DFT results

Formula  System  Functional  Remark  Result
the aqueous cleavage of the Si-N bond of Si(OSi(OH)3)(OH)2-NHSiH3 (a cluster model of nitride with silica on it) by OH⁻  3 further explicit waters, etchant at 1 mol/L, associative path  r2SCAN-D4/SMD//B3LYP-D4  this method missed its lab check; in ωB97M-V/SMD it lies below a neighboring minimum, so is no barrier from that side  ΔG(TS3, Si–N cleavage) vs. separated reactants at 25 °C -5.8 kJ/mol
slab model of the orthorhombic Pca21 ZrO2 (101) surface (free-standing, 8 cation layers)  polar axis: c, biaxial strain: -3%, adsorbates per 35 Å² cell: 1 OH⁻ (positive face) + 1 H⁺ (negative face)  LDA on r2SCAN+rVV10 geometries  not checked against measurements  surface energy σ (mean of both faces, relative to the equally strained crystal and free H2O at 0 K) 1.19 J m⁻²; energy relative to the bulk monoclinic (P21/c) phase without strain and free H2O at 0 K 394.0 meV per cation; energy of the equally strained parent crystal relative to the unstrained bulk monoclinic (P21/c) phase 69.0 meV per cation
gas-phase bond fission of RhHCl yielding RhH + Cl  -  B2GP-PLYP-D3(BJ)//ωB97X-D3(BJ)  not checked against measurements  bond dissociation energy (BDE) at 0 K 3.16 eV
low-density a-InGaZnO4 model with ρ = 5.53 g·cm⁻³  O atom (bonded to 1 Ga and 3 Zn at 1.88 to 2.07 Å), no defects, quench #4  HSE06 on r2SCAN geometries  such values missed their lab check; a learned potential made the glass  nuclear quadrupole coupling constant C_Q of ¹⁷O -2.74 MHz
2×1-reconstructed clean Ge(001)  reaction BH3(g) → BH2* + H* (dissociative adsorption) at neighbouring atoms of two dimers in one row (bare Ge and bare Ge), lateral cell area of 2.56 nm²  HSE06-D3(BJ)//r2SCAN+rVV10  not checked against measurements  pre-reaction adsorption energy, negative when bound -1.44 eV; reaction energy ΔE, separated reactants → product -1.19 eV
amorphous WO3 with 4.1 × 10¹⁴ OH/cm² (model of W native oxide)  reaction [C4H12NSi]H* + MoO2Cl2 → [C4H12NSi]MoO2Cl* + HCl at a full inhibitor layer of bis(dimethylamino)dimethylsilane (bound by SiMe2(NMe2)2 + 2 H* → SiC4H13N* + C2H7N; 2.0 per nm²), lateral cell area 1.46 nm², under 10 Pa of gas  transition-state theory on HSE06-D3(BJ)//r2SCAN+rVV10  not checked against measurements; a product has no bond to the surface, and might desorb; from a constrained structure, not a true saddle; one patch of a glass that a learned potential made; other bonds change too; the reference layer relaxed to a lower form; with estimated vibrations  log10 of the rate constant of the reverse reaction in s⁻¹ at 400 °C 8.7
wurtzite zinc oxide  molybdenum-on-zinc substitution, q = +4, defect density 1×10²⁰ cm⁻³, without phonon-carrier scattering  PBEsol (partly with r2SCAN force constants) + T-matrix and Boltzmann transport  the same calculation in r2SCAN missed its lab check on dopants that give free carriers; the defect's scattering is probably a little low; the change in the bonds probably reaches beyond the atoms calculated; rough, as a distortion around the defect is nearly unstable  mean defect-induced phonon scattering rate at 1.5 THz 110 ns⁻¹; mean defect-induced phonon scattering rate at 2 THz 210 ns⁻¹; mean defect-induced phonon scattering rate at 3 THz 140 ns⁻¹; mean defect-induced phonon scattering rate at 4 THz 130 ns⁻¹
the gas-phase dissociative ionization e⁻ + Ru(EtCp)Me(CO)2 → RuMe(CO)2⁺ + EtCp + 2 e⁻  -  B2GP-PLYP-D3(BJ)//ωB97X-D3(BJ)  not checked against measurements  thermochemical onset at 0 K 11.82 eV